Simulation summary

With scalar-relativistic PBE0, we obtain for an isolated neutral Li–Mn atom pair (lowest-energy state found, zero impact parameter, as a function of c.m. collision energy) (remark: not checked against measurements) a distance of closest approach at 1000 eV of 0.2584 Å and a distance of closest approach at 3000 eV of 0.1468 Å.

Calculations on an isolated neutral Ca–Cd atom pair (lowest-energy state found, zero impact parameter, as a function of c.m. collision energy) with scalar-relativistic ωB97M-V (remark: not checked against measurements) yield a distance of closest approach at 1 eV of 2.629 Å, a distance of closest approach at 3 eV of 2.239 Å, a distance of closest approach at 10 eV of 1.771 Å, a distance of closest approach at 30 eV of 1.415 Å, a distance of closest approach at 100 eV of 1.085 Å and a distance of closest approach at 300 eV of 0.826 Å.